barium fluoride [No. 225], fluorite-type structure, in shear on (111) along [11-2], other stresses relaxed by DFT (r2SCAN) (remark: on a k-mesh that may miss the band edges) → calculated energy gap Eg at a shearing strain of 17.5% 6.93 eV, calculated energy gap Eg at a shearing strain of 21% 6.76 eV, calculated energy gap Eg at a shearing strain of 24.5% 6.56 eV
germanium [No. 227], ordered alloy with In substituting for 1 of 16 Ge atoms, neutral Ge15In cell of symmetry F-43m, in tension along [111], other stresses relaxed by HSE06 on r2SCAN geometries (remark: on a coarse k-mesh that may miss the band edges) → bandgap between the highest occupied and lowest unoccupied states at the maximum of the r2SCAN stress–strain curve (zero if the guest species contributes free carriers) 0.00 eV
zinc telluride [No. 216], in shear on (111) along [11-2], other stresses relaxed by DFT (r2SCAN) (remark: on a k-mesh that may miss the band edges) → calculated energy gap Eg at a shearing strain of 0% 1.78 eV, calculated energy gap Eg at a shearing strain of 1.4% 1.75 eV, calculated energy gap Eg at a shearing strain of 3.5% 1.70 eV, calculated energy gap Eg at a shearing strain of 7% 1.62 eV, calculated energy gap Eg at a shearing strain of 10.5% 1.55 eV, calculated energy gap Eg at a shearing strain of 14% 1.49 eV
silicon carbide [No. 216], in biaxial tension in (100), equal strains in the plane, free along its normal by HSE06 on r2SCAN geometries (remark: on a coarse k-mesh that may miss the band edges) → band-gap energy at the highest point of the r2SCAN stress–strain curve 0.00 eV